When a complex of scandium incorporated on the hafnium sublattice and tantalum incorporated on the hafnium sublattice in hafnium oxide [Pca2₁] (charge -1, spin 1/2, about C1 symmetry, nucleus: Ta with 7 O at 1.98 to 2.33 Å, part of the defect and with the most spin) is calculated with DFT-HSE06 (remark: transition-metal guests' couplings missed their lab check; much of the isotropic part may be the PAW potential's error; the PAW potential made test molecules' isotropic parts too large; the electron may be partly the host's own; the orbital term is left out, and may be large; the isotropic part lacks core polarization; in a test radical the isotropic part was over 25% off the all-electron value), the principal ¹⁸¹Ta HFCC (lowest in magnitude) is -385 MHz, the ¹⁸¹Ta hyperfine matrix eigenvalue with the middle absolute value is -395 MHz and the ¹⁸¹Ta A-tensor principal component with the largest absolute value is -619 MHz.